formula & method & log10 of the forward rate constant in s⁻¹ (200 °C) & log10 of the forward rate constant in s⁻¹ (300 °C) & log10 of the forward rate constant in s⁻¹ (400 °C) & log10 of the backward rate constant in s⁻¹ (300 °C, per site at unit coverages) \\
\hline
the reaction NCCN* → CCN* + N* on Rh(111) & harmonic transition-state theory on RPBE//rev-vdW-DF2 & 4.9 & 6.3 & 7.3 & -1.8 \\